Simulation summary

When monoclinic MgAl2B28 (Cm, no. 8) is calculated with r²SCAN, the shortest B–B distance is 1.70 Å, the Al–B nearest-neighbor distance is 2.05 Å and the Mg–B nearest-neighbor distance is 2.31 Å.
We ran r²SCAN on cubic CeNH (F-43m, no. 216) and found that its Ce–H nearest-neighbor distance is 2.35 Å and its Ce–N nearest-neighbor distance is 2.35 Å.
We ran r²SCAN on Ca2In3Sn (Pmm2) and found that its shortest In–In distance is 2.91 Å, its In–Sn nearest-neighbor distance is 2.95 Å, its Ca–In nearest-neighbor distance is 3.42 Å and its Ca–Sn nearest-neighbor distance is 3.42 Å.
We ran r2SCAN+rVV10 on NpOBr2 (Cm) and found that its Np–O nearest-neighbor distance is 2.10 Å and its Np–Br nearest-neighbor distance is 3.04 Å.
We ran r²SCAN on K7N12Cl (R-3) and found that its shortest N–N distance is 1.17 Å, its K–N nearest-neighbor distance is 2.68 Å and its K–Cl nearest-neighbor distance is 3.03 Å.
When cubic perovskite SrTaO3 (Pm-3m, no. 221) is calculated with r²SCAN, the Ta–O nearest-neighbor distance is 2.02 Å and the Sr–O nearest-neighbor distance is 2.85 Å.
We ran r²SCAN on monoclinic HfZrTiNi3PdAs4 (Pm, no. 6) and found that its Ni–As nearest-neighbor distance is 2.33 Å, its Pd–As nearest-neighbor distance is 2.49 Å, its Ti–As nearest-neighbor distance is 2.54 Å, its Zr–As nearest-neighbor distance is 2.72 Å and its Hf–As nearest-neighbor distance is 2.76 Å.
When monoclinic YIn4I7 (C2/m, no. 12) is calculated with r2SCAN+rVV10, the Y–I nearest-neighbor distance is 2.92 Å and the In–I nearest-neighbor distance is 3.10 Å.
When cubic LaPd3O4 (Pm-3n, no. 223) is calculated with r²SCAN, the Pd–O nearest-neighbor distance is 2.09 Å and the La–O nearest-neighbor distance is 2.56 Å.
When Na2CuScF7 (Pnma) is calculated with r²SCAN, the Cu–F nearest-neighbor distance is 1.87 Å, the Sc–F nearest-neighbor distance is 2.00 Å and the Na–F nearest-neighbor distance is 2.27 Å.
We ran r2SCAN+U on monoclinic MgCo2(PO4)2 (C2/c, no. 15) and found that its P–O nearest-neighbor distance is 1.49 Å, its Co–O nearest-neighbor distance is 1.93 Å and its Mg–O nearest-neighbor distance is 1.98 Å.
We ran r²SCAN on monoclinic YAg2SnS4 (P2/m, no. 10) and found that its Sn–S nearest-neighbor distance is 2.72 Å, its Y–S nearest-neighbor distance is 2.74 Å and its Ag–S nearest-neighbor distance is 2.76 Å.
When tetragonal Ni4Ir2GaSi (P-4m2, no. 115) is calculated with r²SCAN, the Ir–Si nearest-neighbor distance is 2.47 Å, the Ni–Ir nearest-neighbor distance is 2.47 Å, the shortest Ni–Ni distance is 2.49 Å and the Ni–Ga nearest-neighbor distance is 2.58 Å.
When Pb2MnAlS5 (Cmc21) is calculated with r²SCAN, the Al–S nearest-neighbor distance is 2.22 Å, the Mn–S nearest-neighbor distance is 2.41 Å and the Pb–S nearest-neighbor distance is 2.75 Å.
We ran r²SCAN on monoclinic Ti2Cr2C3 (C2/m, no. 12) and found that its Cr–C nearest-neighbor distance is 1.96 Å and its Ti–C nearest-neighbor distance is 2.10 Å.
When orthorhombic UNb2O7 (Cmcm, no. 63) is calculated with r2SCAN+U, the Nb–O nearest-neighbor distance is 1.80 Å and the U–O nearest-neighbor distance is 2.29 Å.
When monoclinic Pb2MnNpO6 (P21/c, no. 14) is calculated with r2SCAN+U, the Np–O nearest-neighbor distance is 2.07 Å, the Mn–O nearest-neighbor distance is 2.14 Å and the Pb–O nearest-neighbor distance is 2.50 Å.
When rhombohedral Cu3Mo4O12 (R-3, no. 148) is calculated with r2SCAN+U, the Mo–O nearest-neighbor distance is 1.93 Å and the Cu–O nearest-neighbor distance is 1.95 Å.
When monoclinic Na2Tl2IrO6 (C2/m, no. 12) is calculated with r²SCAN, the Ir–O nearest-neighbor distance is 1.97 Å, the Tl–O nearest-neighbor distance is 2.32 Å and the Na–O nearest-neighbor distance is 2.37 Å.
When NbMn12 (I-4m2) is calculated with r²SCAN, the shortest Mn–Mn distance is 2.46 Å and the Nb–Mn nearest-neighbor distance is 2.99 Å.
When rhombohedral Ca2HoUO6 (R3, no. 146) is calculated with r2SCAN+U, the U–O nearest-neighbor distance is 2.15 Å, the Ho–O nearest-neighbor distance is 2.22 Å and the Ca–O nearest-neighbor distance is 2.32 Å.
We ran r²SCAN on tetragonal Mg5Hf (P4/mmm, no. 123) and found that its Mg–Hf nearest-neighbor distance is 3.12 Å and its shortest Mg–Mg distance is 3.13 Å.
When tetragonal Rh5PtGa4 (P4/mmm, no. 123) is calculated with r²SCAN, the Rh–Ga nearest-neighbor distance is 2.51 Å and the Rh–Pt nearest-neighbor distance is 2.81 Å.
When monoclinic Mn5Ti3O16 (Cm, no. 8) is calculated with r2SCAN+U, the Mn–O nearest-neighbor distance is 1.88 Å and the Ti–O nearest-neighbor distance is 1.90 Å.
When triclinic CoNb3(PO4)6 (P1, no. 1) is calculated with r2SCAN+U, the P–O nearest-neighbor distance is 1.48 Å, the Co–O nearest-neighbor distance is 1.92 Å and the Nb–O nearest-neighbor distance is 1.94 Å.
We ran r2SCAN+rVV10 on triclinic C8H7BaNO5 (P-1, no. 2) and found that its Ba–O nearest-neighbor distance is 2.67 Å.
When PuOCl4 (I4/m) is calculated with r2SCAN+rVV10, the Pu–O nearest-neighbor distance is 2.02 Å and the Pu–Cl nearest-neighbor distance is 2.46 Å.
We ran r²SCAN on orthorhombic YZnGa6 (Cmmm, no. 65) and found that its Zn–Ga nearest-neighbor distance is 2.57 Å, its shortest Ga–Ga distance is 2.58 Å and its Y–Ga nearest-neighbor distance is 2.97 Å.
When SrPdGaSi2 (I-4m2) is calculated with r²SCAN, the shortest Si–Si distance is 2.42 Å, the Ga–Si nearest-neighbor distance is 2.53 Å, the Pd–Si nearest-neighbor distance is 2.53 Å and the Sr–Si nearest-neighbor distance is 3.24 Å.
When Ca3Ga8 (Immm) is calculated with r²SCAN, the shortest Ga–Ga distance is 2.44 Å and the Ca–Ga nearest-neighbor distance is 3.23 Å.
We ran r²SCAN on tetragonal IrAuZn2 (P4/mmm, no. 123) and found that its Ir–Zn nearest-neighbor distance is 2.61 Å and its Au–Zn nearest-neighbor distance is 2.72 Å.
When orthorhombic rubidium dysprosium double sulfate (Pnna, no. 52) is calculated with r²SCAN, the S–O nearest-neighbor distance is 1.48 Å, the Dy–O nearest-neighbor distance is 2.33 Å and the Rb–O nearest-neighbor distance is 3.01 Å.